DFT results

rhombohedral C1 Hf1 N1 Zr1 [#160], (11-20)-oriented surface, film thickness 4.9 Å; PBE; surface energy σ: 3.2 J/m^2
tetragonal Cs1 Mn2 P2 [#139], (101)-oriented surface, film thickness 10.9 Å; LDA (remark: doubtful: it includes the strain energy of another functional's geometry); surface energy σ: 1.2 J/m^2
tetragonal ordered PbS0.5Se0.5 [#99], (110)-oriented surface, film thickness 18.4 Å; r²SCAN; surface energy σ: 0.2 J/m^2
hexagonal Mo1 Ni1 P2 [#194], (11-20)-oriented surface, film thickness 8.3 Å; MACE-MPA-0 (machine-learned potential); surface energy σ: 1.7 J/m^2